DFT results

Cl₁ on the siloxane-bridged α-quartz SiO2(0001) surface by transition-state theory on PBEsol (remark: the same calculation in r2SCAN+rVV10 missed its lab check on barriers; the prefactor is assumed, and may be tenfold off) -> per-path rate constant for hopping in the direction with the second-lowest barrier at 25 °C 6e+10 s⁻¹, per-path rate constant for hopping in the direction with the second-lowest barrier at 100 °C 1.9e+11 s⁻¹
amorphous HfO2 with a surface OH density of 6.7 nm⁻², surface Hf atom (bonded to 7 O, and to F of the adsorbate; 1.6 Å below the adsorbate-free surface's top heavy atom) beside intact adsorbed SiF2, surface coverage 0.84 nm⁻² by r²SCAN on r²SCAN+rVV10 geometries (remark: one small patch, and a learned potential made the glass) -> ground-state QTAIM charge of Hf 2.69 e, Q_Bader of Hf (final state, incl. core-hole charge) 2.83 e